Simulation summary

Q: What does DFT-HSE06 give for Cl1 F6 O2 P1 (C2/c, no. 15)?
A: The calculated minimum vertical gap between the valence and conduction bands is 3.72 eV.

Q: What does DFT-HSE06 give for La1 O1 Se1 (Cmce, no. 64)?
A: The calculated energy gap is 1.40 eV.

Q: What does r2SCAN+rVV10 give for Cs$_{2}$PtC$_{18}$H$_{18}$Cl$_{6}$ (P$\bar{3}$m1, no. 164)?
A: The formation energy per atom is -0.40 eV per atom.

Task: estimate the an index that was given by hand result for Hf5Ge3C (P63/mcm) (gap: HSE06, wavelength: 365, period: 100, width: 30, height: 150) (remark: with an index that was given by hand).
Answer: wire-grid polarizer extinction ratio at 365 nm 38.4 dB, wire-grid transmittance T at λ = 365 nm 63 %, thin-film refractive index (n) at λ = 365 nm 3.27 and thin-film extinction coefficient (k) at λ = 365 nm 2.51

Q: What does r2SCAN+U give for tricalcium tungstate (Pc, no. 7) (temperature: 300)?
A: The largest eigenvalue of κ$_{lat}$ (r2SCAN+U, phonon BTE, T = 300 K) is 2.60 W/mK, the average lattice thermal conductivity of the isotopically pure crystal at 300 K (BTE, r2SCAN+U) is 2.28 W/mK, the 4-phonon to total scattering rate ratio τ$_{4ph}$⁻¹/τ$_{tot}$⁻¹ for heat-carrying modes (phonon BTE, r2SCAN+U, 300 K) is 7.0 %, the thermal-conductivity-weighted median phonon mean free path Λ$_{50}$ at 300 K (Boltzmann transport, r2SCAN with Hubbard U) is 22.1 nm, the r2SCAN+U phonon thermal conductivity in the a direction at 300 K from Boltzmann transport theory is 2.59 W/mK and the lattice thermal conductivity along the b axis at 300 K (BTE, r2SCAN+U) is 2.07 W/mK.

Q: What does DFT-r2SCAN give for Na3Al3Te2O12 (Ia-3d)?
A: The theoretical density is 4.37 g/cm^3 and the energy of cohesion is 4.84 eV per atom.

Task: estimate the r2SCAN+rVV10 result for the (110) surface of BiIn2S4 (P4/nnc).
Answer: surface energy 0.43 J m-2

Q: What does DFT-PBEsol give for Ba3 Ge2 La2 Se4 (R$\bar{3}$m, no. 166)?
A: The modulus of rigidity (G) is 25 GPa and the modulus of elasticity is 65 GPa.

Task: estimate the DFT-PBEsol result for Al1 Ir2 Sc1(110) (Fm$\bar{3}$m, no. 225).
Answer: surface energy 2.26 J m-2

Task: estimate the DFT-r2SCAN result for La1 N3 Sr1 Ti1 (C2/c, no. 15).
Answer: formation energy per atom -1.57 eV per atom

Task: estimate the r2SCAN, for the best-conducting or the mean polarisation result for As1 Ge2 O6 (P4$_{2}$/mnm, no. 136).
Answer: ħω_p of the lowest plasmon (most conductive polarisation or polarisation average) 1.52 eV

Q: What does r2SCAN+U+rVV10 give for dicalcium cuprate (Immm, no. 71)?
A: The theoretical density is 4.32 g/cm^3.
When it is measured, the density is 4.21 g/cm³ (single crystal, X-ray density).